Simulation summary

Within SCAN, monoclinic MnTiN₂ [P2/c] is found to have a total magnetic moment per atom of 0.00 μB per atom. BiSnCl5 [P21/c] was studied in r2SCAN, where its total magnetic moment per atom equals 0.00 μB per atom. triclinic SbB₂O₂F₅ [P-1] was studied in r2SCAN+rVV10, where its total magnetic moment per atom equals 0.00 μB per atom. monoclinic Bi₂ZrO₅ [P2] was studied in r2SCAN+rVV10, where its total magnetic moment per atom equals 0.00 μB per atom. NbAsS5 [C2/m] was studied in r2SCAN+rVV10, where its total magnetic moment per atom equals 0.00 μB per atom. Within r2SCAN+U, monoclinic Ni₂Ga₂O₅ [C2] is found to have a total magnetic moment per atom of 0.11 μB per atom. monoclinic Pt₃C [C2/m] was studied in r2SCAN (remark: the magnetic order is undecided), where its total magnetic moment per atom equals 0.04 μB per atom. Within r2SCAN, hexagonal FeIr [P-6m2] is found to have a total magnetic moment per atom of 0.00 μB per atom. monoclinic Ni₂InGaO₅ [C2/m] was studied in r2SCAN+U, where its total magnetic moment per atom equals 0.00 μB per atom. trigonal Ga₃CrTe₆ [P-31m] was studied in HSE06+D3, where its total magnetic moment per atom equals 0.00 μB per atom. Nb2CoPd5 [P-4m2] was studied in r2SCAN, where its total magnetic moment per atom equals 0.00 μB per atom. Within r2SCAN, CaMnHf2Se6 [R3] is found to have a total magnetic moment per atom of 0.00 μB per atom.